{"compound": "Au2S", "space_group": "Pn-3m, cubic", "method": "HSE06+D3", "net spin moment [Bohr magnetons per atom]": 0.00}
{"compound": "PbHgIn2Se4", "space_group": "I422, tetragonal", "method": "HSEsol", "net spin moment [Bohr magnetons per atom]": 0.00}
{"compound": "NiF4", "space_group": "Cmce, orthorhombic", "method": "r²SCAN+U", "remark": "the magnetic order is undecided", "net spin moment [Bohr magnetons per atom]": 0.00}
{"compound": "YbGa", "space_group": "Cmcm", "method": "r2SCAN", "net spin moment [Bohr magnetons per atom]": 0.00}
{"compound": "Mn4Si", "space_group": "Immm", "method": "r2SCAN", "net spin moment [Bohr magnetons per atom]": 0.00}
{"compound": "RbFeTi3O8", "space_group": "Amm2, orthorhombic", "method": "r2SCAN", "net spin moment [Bohr magnetons per atom]": 0.00}
{"compound": "K2NaBi", "space_group": "Fm-3m, cubic", "method": "r²SCAN+rVV10", "net spin moment [Bohr magnetons per atom]": 0.00}
{"compound": "ThN2Br2", "space_group": "Immm, orthorhombic", "method": "rev-vdW-DF2", "net spin moment [Bohr magnetons per atom]": 0.00}
{"compound": "K2LiRhCl6", "space_group": "P-3m1", "method": "r²SCAN+rVV10", "net spin moment [Bohr magnetons per atom]": 0.00}
{"compound": "CaYAgS3", "space_group": "C2/m", "method": "r²SCAN+rVV10", "net spin moment [Bohr magnetons per atom]": 0.00}
{"compound": "Lu10Mn12CuC18", "space_group": "R3m, rhombohedral", "method": "r2SCAN", "remark": "the magnetic order is undecided", "net spin moment [Bohr magnetons per atom]": 0.02}
{"compound": "MnCo7", "space_group": "R-3m, rhombohedral", "method": "r2SCAN", "net spin moment [Bohr magnetons per atom]": 1.99}
{"compound": "Cu2Ge2O7", "space_group": "C2/m", "method": "r2SCAN", "net spin moment [Bohr magnetons per atom]": 0.00}
{"compound": "PdSe6Br2", "space_group": "P-1, triclinic", "method": "optB86b-vdW", "net spin moment [Bohr magnetons per atom]": 0.00}
{"compound": "MnFe4Ir8", "space_group": "Cm, monoclinic", "method": "r2SCAN", "net spin moment [Bohr magnetons per atom]": 0.21}
{"compound": "AgTcCl6", "space_group": "Pc, monoclinic", "method": "r²SCAN+rVV10", "net spin moment [Bohr magnetons per atom]": 0.25}